First-principles data

Within r2SCAN+U, CaV2(PO4)3 [C2] is found to have an average Bader volume of Ca of 13.1 Å3, an average Bader volume of V of 7.3 Å3, an average Bader volume of P of 2.8 Å3 and an average Bader volume of O of 15.7 Å3.
Within HSE06 hybrid DFT, KGdW2O8 [C2/c] is found to have a calculated electronic band gap of 5.23 eV. In the lab, it shows a band gap of 4.05 eV.
Within r2SCAN meta-GGA, YCo2SiC [Cmcm] is found to have an average Bader volume of Y of 13.1 Å3, an average Bader volume of Co of 12.4 Å3, an average Bader volume of Si of 14.3 Å3 and an average Bader volume of C of 12.0 Å3.
Within r2SCAN meta-GGA, Ti2RhGa [P4/mmm] is found to have an enthalpy of formation of -0.63 eV/atom.
Within r2SCAN meta-GGA, Ba2ZrW2N6 [R-3m] is found to have a magnitude of CQ(N) of 2.56 MHz and a highest pure quadrupole resonance frequency of nitrogen of 2.37 MHz.
Within r2SCAN meta-GGA, Mg8Ga3 [P-1] is found to have a Ga 4s electron count per atom (filled states) of 1.6, a mean energy of the filled gallium 4s states measured from the Fermi level of -6.58 eV, a Ga 4p electron count per atom (filled states) of 3.9 and a mean energy of the filled gallium 4p states measured from the Fermi level of -2.56 eV.
CeB2C [R-3m] was studied in r2SCAN meta-GGA, where its electric field gradient (EFG) Vzz at boron nuclei equals 1.11 ×10²¹ V/m², its ηQ(B) equals 0.97, its magnitude of CQ(B) equals 1.09 MHz, its highest pure quadrupole resonance frequency of boron equals 0.624 MHz, its electric field gradient (EFG) Vzz at carbon nuclei equals 2.83 ×10²¹ V/m² and its ηQ(C) equals 0.96.
Within r2SCAN meta-GGA, Y2H2TeSe [P-3m1] is found to have an average QTAIM charge of Y of 1.91 e, an average QTAIM charge of H of -0.66 e, an average QTAIM charge of Te of -1.17 e and an average QTAIM charge of Se of -1.32 e.
SrY2Ag [P4mm] was studied in r2SCAN meta-GGA, where its average QTAIM charge of Sr equals 1.13 e and its average QTAIM charge of Ag equals -1.72 e.
Rb3CeSm3Se8 [R-3m] was studied in r2SCAN+rVV10 (remark: 4f levels left out), where its calculated electronic band gap equals 1.10 eV.
Zr2Ag [Cmcm] was studied in r2SCAN meta-GGA, where its R(450 nm) equals 55 %, its R(550 nm) equals 57 %, its R(633 nm) equals 62 % and its R(650 nm) equals 62 %.
Within r2SCAN meta-GGA, CuIn2PS2 [I-4m2] is found to have a mh* (ab plane) of 0.87 m_e and a hole eff. mass (c direction) of 0.93 m_e.